Computed values

1. AuAl2 [Fm-3m, No. 225], vacancy-mediated potassium diffusion, on Al's site, paired with a vacancy of Al: r2SCAN meta-GGA potassium Bader net charge in the minimum-energy state 0.70 e, local magnetic moment on K in the most stable configuration 0 μB, defect-induced volume change upon relaxation, lowest-energy state 14.1 Å3, shortest K–Au interatomic distance in the most stable configuration 2.72 Å, shortest K–Al interatomic distance in the most stable configuration 3.43 Å
2. NbC [Fm-3m, No. 225], vacancy-mediated potassium diffusion, on Nb's site, paired with a vacancy of Nb: r2SCAN meta-GGA potassium Bader net charge in the minimum-energy state 0.62 e, local magnetic moment on K in the most stable configuration 0 μB, defect-induced volume change upon relaxation, lowest-energy state 6.5 Å3, shortest K–C interatomic distance in the most stable configuration 2.47 Å, shortest K–Nb interatomic distance in the most stable configuration 3.04 Å
3. MoP [P-6m2, No. 187], vacancy-mediated potassium diffusion, on Mo's site, paired with a vacancy of Mo: r2SCAN meta-GGA (remark: a structure wasn't relaxed in its final electronic state) potassium Bader net charge in the minimum-energy state 0.58 e, local magnetic moment on K in the most stable configuration 0 μB, defect-induced volume change upon relaxation, lowest-energy state 12.9 Å3, shortest K–P interatomic distance in the most stable configuration 2.59 Å, shortest K–Mo interatomic distance in the most stable configuration 3.21 Å
4. interstitially incorporated K in amorphous ZnSnO3, charge +1, mean over cells: r2SCAN meta-GGA (remark: a learned potential made the glass) Bader charge of potassium (K) at the beginning of the diffusion hop 0.81 e, net spin moment at the start of migration 0.0 μB, nearest-neighbor distance of K in the initial state of migration 2.46 Å, lattice strain energy of the amorphous network before the migration jump 1.53 eV
5. interstitially incorporated K in amorphous WSi2, relaxed from the largest voids, mean over sites: r2SCAN meta-GGA (remark: a learned potential made the glass) q_Bader(K) at the energy minimum 0.59 e, V_Bader(K) at the energy minimum 13.9 Å3, magnetic moment of K at rest 0 μB, nearest-neighbor distance of K in the relaxed structure 2.71 Å
6. RhSi [Pnma, No. 62], vacancy-mediated potassium diffusion, on Si's site, paired with a vacancy of Si, axes b < a < c: r2SCAN meta-GGA Bader charge on K at the saddle point 0.61 e, local magnetic moment on K in the transition state 0 μB, relaxation volume at the saddle point 18.3 Å3, nearest potassium-rhodium distance at the transition state 2.51 Å, nearest potassium-silicon distance at the transition state 2.92 Å
7. K on Zr's site in amorphous ZrB2, mean over sites: r2SCAN meta-GGA (remark: a learned potential made the glass) Bader charge of K 0.58 e, Bader volume of K 13.8 Å3, on-site magnetic moment of K 0 μB, shortest interatomic distance from K 2.56 Å